Formula & Symmetry & Case & Theory & Remark & Result \\
\hline
molybdenite (MoS2) & P6_3/mmc, no. 194 & Nb-O pair (Nb_Mo–O_S), 2H polytype, at the measured lattice, charge -1, Cs symmetry, local vibrational mode: the 2nd highest of 4 & r2SCAN & may lie within the host's longitudinal optical band & harmonic frequency ω 491 cm-1 \\
Mg-doped polar orthorhombic HfO2 (Pca2₁) with Mg on 6.25% of cation sites and charge-compensating vacancies on 3.12% of O sites & - & film orientation (111), -2% biaxial strain, single quasi-random Hf30Mg2O62 supercell, lowest unconstrained path located for switching 32 formula units & r2SCAN+rVV10 & - & transition-state cell volume normalized per cation site 32.82 Å3; calculated E_g (at the transition state) 4.80 eV \\
diffusion of the pair of substitutional W and a vacancy on Si sites along the (112)[1-10] symmetric tilt grain boundary in C11b MoSi2 & - & - & PBEsol & not checked against measurements; the defect's lowest form includes an antisite, and might come apart & migration activation energy E_a,m parallel to [1-10] 2.86 eV; migration activation energy E_a,m parallel to [11-1] 3.68 eV; lowest-direction migration energy relative to bulk 1.74 eV; migration barrier in the easiest direction minus the bulk's, plus the segregation energy -1.03 eV \\
Ge-I & - & Bi-P pair (Bi_Ge–P_Ge), at the measured lattice, charge 0, C3v symmetry, local vibrational mode: the only one, 2-fold degenerate & HSE06 & - & ω_harm (64-site cell, 1 k-point) 376 cm-1 \\
decomposition of surface-bound BF2 to surface-bound BF and fluorine adatom on Rh(100) & - & - & RPBE//rev-vdW-DF2 & - & E_a from the adsorbed reactant 0.86 eV \\
monoclinic Ga2O3 & - & Zr-vacancy pair (Zr_Ga–V_Ga), at Ga sites with 4 O neighbors (average 1.84 Å) and 4 O neighbors (average 1.84 Å), spin moment 1 μB in the -1 charge state and 0 μB in the -2 charge state, with the -1 charge state in a metastable structure & HISS & it has rearranged away from the named sites; one charge is never the lowest (negative U); this method missed its lab check & (-/2-) thermodynamic transition level above the valence band edge 2.13 eV; (-/2-) thermodynamic transition level below the conduction band edge 3.26 eV \\
reaction of SiCl(CH3)2(OH) with H2O to form SiCl(CH3)(OH)2 and CH4 in the gas phase & - & - & PBE0-D3(BJ)//ωB97X-D3(BJ) & - & enthalpy of reaction at 298 K -103.3 kJ/mol \\
3C-SiC & - & W on the Si site (W_Si), total spin moment of 0 μB in the +2 charge state and 1 μB in the +1 charge state & HSE06 + one-dimensional multiphonon theory & other routes probably dominate; such values missed their lab check badly, and real capture can be far faster & σ_p(T = 300 K) for direct multiphonon capture of a hole at a defect of charge +1 3.1e-24 cm²; σ_p(T = 450 K) for direct multiphonon capture of a hole at a defect of charge +1 9.3e-24 cm²; C_p (300 K, direct multiphonon capture, defect charge q = +1 before capture) 2.8e-17 cm³/s; E_a(σ_p) near 300 K, q = +1 before capture 0.07 eV \\